Computed values

| Crystal | Symmetry | Case | measured | Method | Remark | Result |
|---|---|---|---|---|---|---|
| triclinic Cd2HgSSe2 | P1, #1 | - | - | MACE-MPA-0 (machine-learned potential) | - | G_VRH 13.16 GPa; Young's modulus E in the Hill approximation 35.71 GPa; ω_max(Γ) of the simulation cell 246.2 1/cm; formation energy referenced to the Cc phases of Cd3SSe2 and Hg3SSe2 -0.045 meV atom⁻¹; Poisson's ratio (Voigt–Reuss–Hill average) 0.357; vL (polycrystal) 3.181 km/s |
| tetragonal InAlP2 | P-4m2, #115 | ε_biax = +1% in the (001) plane | - | vdW-DF2 | - | ΔE vs. the undeformed cell 1.429 meV atom⁻¹; ⟨σ∥⟩ (tension positive) 0.946 GPa |
| monoclinic K2Tl3InCl6 | C2, #5 | fixed K2Tl3InBr6 cell | - | optB88-vdW | - | calculated direct gap Eg,dir 2.963 eV |
| triclinic CdGa2S3Se | P1, #1 | - | - | HSE06 | - | ΔEf -0.80 eV/atom |
| orthorhombic vanadium disilicide (VSi2) | Fddd, #70 | fixed TiSi2 cell | - | PBEsol | - | lowest Γ-point phonon frequency excluding acoustic modes (imaginary reported as negative) 160.8 1/cm |
| hexagonal Ti4AsN2S | P-6m2, #187 | - | - | r2SCAN | - | e-ph resistivity at 300 K (I ∥ ab) 22.15 uOhm cm; phonon-limited resistivity along the c axis at 300 K 27.92 uOhm cm; λep 0.318; conduction-electron mean free path at 300 K 7.565 nm |
| tetragonal Y2ZnIn | P4/mmm, #123 | -1.2% [001] uniaxial strain | - | WC | - | DOS near EF (about ±0.2 eV) 0.737 states/eV per atom; mean Fermi velocity ⟨vF⟩ 3.111 10⁵ m/s |
| SrAg2S2 | I41/amd | +1% uniaxial strain along [110] | - | PET-OMat-S (machine-learned potential) | - | ΔE vs. the undeformed cell 0.247 meV atom⁻¹; tension-positive uniaxial stress 0.312 GPa |
| tetragonal Rh3Pt3Au2Zn4 | I4/mmm, #139 | -2.4% [001] uniaxial strain | - | PBEsol | - | average volume per atom 14.2 Å3/atom |
| rhombohedral GeBi2STe3 | R3m, #160 | - | - | r2SCAN+rVV10 | without LO-TO splitting | maximum zone-center phonon frequency (no LO-TO splitting) 209 1/cm |
| omega-titanium | - | uniaxial [0001] strain of +1.5%, laterally clamped | - | HSEsol | - | lowest Γ-point phonon frequency excluding acoustic modes (imaginary reported as negative) 139.5 1/cm |
| monoclinic Y6Si3Te2S | C2/m, #12 | - | - | HSE12 | - | average volume per atom 25.6 Å3/atom |
| LiMgHgAs | F-43m | - | - | PBEsol | - | average volume per atom 18.7 Å3/atom |
| Ti2Ag3 | C2/m | - | - | HSE06 | - | ΔEf 0.08 eV/atom |
| rhombohedral Mg2ScAl3O8 | R-3m, #166 | - | - | OFR2 | - | ΔEf -3.09 eV/atom |
| orthorhombic In2TeS | Pmn2_1, #31 | - | - | HSE12 | - | calculated band gap 1.40 eV |
| hexagonal LaPdSn | P-6m2, #187 | - | - | BEEF-vdW | - | ΔEf -0.89 eV/atom |
| tetragonal Cu4As | I4/m, #87 | - | - | r2SCAN | - | DOS near EF (about ±0.2 eV) 0.288 states/eV per atom |
| cubic tungsten dinitride (WN2) | Fd-3m, #227 | - | - | r2SCAN | - | lowest Γ-point phonon frequency excluding acoustic modes (imaginary reported as negative) 69.01 1/cm |
| SrMgAg2Si2 | P-3m1 | - | - | PET-OMat-S (machine-learned potential) | - | G_VRH 26.14 GPa; Young's modulus E in the Hill approximation 68.32 GPa; single-crystal elastic constant C11 121.5 GPa; single-crystal elastic constant C12 52.05 GPa; single-crystal elastic constant C13 29.88 GPa; single-crystal elastic constant C33 81.75 GPa |
| orthorhombic boron monosulfide (BS) | Fmm2, #42 | - | - | HSE06+D3 | - | average volume per atom 13.7 Å3/atom |
| SrZnO2 | R-3m | +2% biaxial strain in the (10-10) plane | - | PBEsol | - | lowest Γ-point phonon frequency excluding acoustic modes (imaginary reported as negative) 114.6 1/cm; ⟨ε∞⟩ 3.438; direction-averaged n(0) 1.854 |
| orthorhombic KGaSe3 | Cmc2_1, #36 | - | - | TPSS | doubtful: it includes the strain energy of another functional's geometry | ΔEf -0.60 eV/atom |
| trigonal AgTlGeF6 | P312, #149 | - | - | r2SCAN | without LO-TO splitting | maximum zone-center phonon frequency (no LO-TO splitting) 599 1/cm |
| Sb4Se3 | R-3m | - | - | rVV10 | - | lowest Γ-point phonon frequency excluding acoustic modes (imaginary reported as negative) 17.09 1/cm |
| trigonal In2AlP2As | P3m1, #156 | - | - | PBEsol | - | average electron effective mass 0.07 m0 |
| tetragonal Ta4Nb3W | P4/mmm, #123 | - | - | LDA | - | DOS near EF (about ±0.2 eV) 1.292 states/eV per atom |
| zinc-blende BeS | F-43m | at 1.5 GPa | BeS (ZnS type, F-43m) at ambient pressure: density = 2.36 g/cm³; BeS (zincblende, F-43m) at ambient pressure: a = 4.85 Å (298 K) | r2SCAN | - | a-axis lattice constant 4.844 Å; theoretical density 2.400 g/cm^3; mean nearest-neighbor separation 2.098 Å; shortest S–neighbor distance in the first coordination shell 2.098 Å; maximum distance from S to its first-shell neighbors 2.098 Å; volumetric change -1.483 % |
| tetragonal CsCl2 | I4/mmm, #139 | -0.5% [100] uniaxial strain | - | PBEsol | without LO-TO splitting | maximum zone-center phonon frequency (no LO-TO splitting) 346 1/cm |
| stannite Cu2HgSnS4 | - | -0.8% [100] uniaxial strain | - | PBEsol | - | lowest Γ-point phonon frequency excluding acoustic modes (imaginary reported as negative) 44.71 1/cm |
| AuAlS2 | I-42d | - | - | PBEsol | - | ΔEf -0.61 eV/atom |
| tetragonal CeTaSbO | P4/nmm, #129 | - | - | PBEsol | - | single-crystal elastic constant C13 72.04 GPa; single-crystal elastic constant C33 121.4 GPa; single-crystal elastic constant C44 79.91 GPa; highest spin moment of any atom 0.570 Bohr magnetons; Poisson's ratio (Voigt–Reuss–Hill average) 0.273; vL (polycrystal) 4.294 km/s |